DFT results

Compound  System  Theory  Remark  Gas-phase electronic part of the Gibbs energy barrier at 25 °C [kJ/mol]  Continuum solvation part of the Gibbs energy barrier at 25 °C [kJ/mol]  Zero-point part of the Gibbs energy barrier at 25 °C [kJ/mol]  Thermal enthalpy part of the Gibbs energy barrier at 25 °C [kJ/mol]  Entropic (-TΔS) part of the Gibbs energy barrier at 25 °C [kJ/mol]
peracetic acid oxidation of the Ge-H bond of the germanium model cluster Ge(GeH3)2F-H in water  reactants plus 3 explicit H2O, etchant conc. 1 M, multistep oxidative route  ωB97M-V/SMD//B3LYP-D4  this method missed its lab check; B3LYP-D4 and ωB97M-V disagree, so the saddle may be misplaced; probably too high, as this functional overestimates saddles with a long O-O bond; ωB97M-V's barriers for Ge and SiGe are far above those from measured etch rates  73.5  1.7  -1.9  2.7  48.8